First-principles data

compound & symmetry & method & energy of formation [eV per atom] \\
\hline
Ba2CaH6 & P-6m2 & r2SCAN+rVV10 & -0.61 \\
Ag$_5$CrF$_8$ & P2$_1$/c & r²SCAN & -1.72 \\
Rh$_4$Zn$_2$SnGe & P4/mmm & r2SCAN+rVV10 & -0.54 \\
TaGeAs & P4/nmm & r²SCAN & -0.39 \\
BaLuHO$_2$ & P3$_1$ & HSEsol & -2.59 \\
SrCa$_3$LaYHf$_8$Cu$_3$Te$_6$ & I4/mmm & r²SCAN & -1.00 \\
Ba$_3$TiCo$_{11}$As$_{36}$ & P$\bar{3}$ & r²SCAN & -0.35 \\
PtSb$_2$(PO$_4$)$_2$(P$_2$O$_7$)$_2$ & R$\bar{3}$ & r2SCAN+rVV10 & -1.94 \\
Ta2Nb4AuIn & Pmma & r²SCAN & -0.03 \\
Bi$_4$GeS$_8$ & F$\bar{4}$3m & r²SCAN & -0.39 \\
AgMg$_{11}$Ni$_{12}$O$_{24}$ & Cm & r2SCAN+U & -2.00 \\
MgZn$_3$O$_4$ & Pmc2$_1$ & r2SCAN+rVV10 & -1.98 \\
Ba6Fe7O16Cl & I-42d & r2SCAN+U+rVV10 & -2.30 \\
Ba$_4$Zn$_3$Al$_4$Si$_{16}$ & P$\bar{4}$3n & r²SCAN & -0.23 \\
BaRhCu$_2$Al$_2$ & P4/nmm & r²SCAN & -0.36 \\
SrYZr$_8$C$_3$N$_7$ & P2/m & PBEsol & -1.54 \\
LaZn$_3$P$_3$ & P6$_3$/mmc & r2SCAN+rVV10 & -0.74 \\
Cs$_2$Li$_8$Se$_3$S$_2$ & I4/mmm & HSE06 & -1.34 \\
Ba$_3$Ag$_2$O$_5$ & Pbca & HSE06 & -1.62 \\
NH$_4$Mg$_3$AlSi$_3$O$_{10}$(OH)$_2$ & P2$_1$ & HSE06 & -2.27 \\
NdMg$_2$SbO$_6$ & R$\bar{3}$ & r²SCAN & -2.68 \\
Mg$_4$PoSe$_3$ & Pmn2$_1$ & r2SCAN+rVV10 & -1.26 \\
InGaS$_2$ & I4/mcm & r²SCAN & -0.72 \\
Pb$_2$BeSi$_2$O$_7$ & C2/c & r²SCAN & -2.46 \\